Simulation summary

When GaAl3PAs3 (Cm, No. 8) ((010)-plane biaxial strain: -1.5%) is calculated with r2SCAN0, the theoretical smallest direct gap is 3.306 eV.
We ran PBEsol on CsSrTlI6 (P312, No. 149) and found that its theoretical smallest direct gap is 1.084 eV.
When ScRhTe (F-43m) is calculated with HSEsol+SOC, the theoretical smallest direct gap is 0.850 eV.
We ran LDA+U on Al2Ti4O11 (P-1, No. 2) and found that its theoretical smallest direct gap is 2.891 eV.
When RbNa2P (Fm-3m, No. 225) is calculated with PBEsol, the theoretical smallest direct gap is 0.867 eV.
We ran PBEsol on pyroxene-type BiGaO3 (-1.2% [001] uniaxial strain) and found that its theoretical smallest direct gap is 1.935 eV.
We ran PBEsol+SOC on LuTeCl (P4/nmm, No. 129) and found that its theoretical smallest direct gap is 0.164 eV.
We ran HSE06 on PbSiO4 (I-4, No. 82) and found that its theoretical smallest direct gap is 4.079 eV.
We ran PBEsol on HgGa4P4Se (R3m, No. 160) and found that its theoretical smallest direct gap is 0.752 eV.
We ran HISS on YTlS2 (R-3m, No. 166) and found that its theoretical smallest direct gap is 3.607 eV.
We ran HSE06 on rhombohedral KNbO3 (+1.5% [1-100] uniaxial strain) and found that its theoretical smallest direct gap is 4.374 eV.
We ran DD-r2SCANH on Sr4SeS2Te (Pmmm) and found that its theoretical smallest direct gap is 3.617 eV.